Within r2SCAN+rVV10, monoclinic C3H4KN7O(100) surface in P21, #4 (terminated by half a layer of N over N, K, half a layer of N and N) is found to have a vertical relaxation of surface nitrogen (negative towards the centre of the slab) of 0.10 angstrom.
Within DFT-r2SCAN, wurtzite ZnSe(11-20) surface (terminated by ZnSe over ZnSe) is found to have a vertical relaxation of surface zinc (negative towards the centre of the slab) of -0.49 angstrom and a vertical relaxation of surface selenium (negative towards the centre of the slab) of 0.14 angstrom.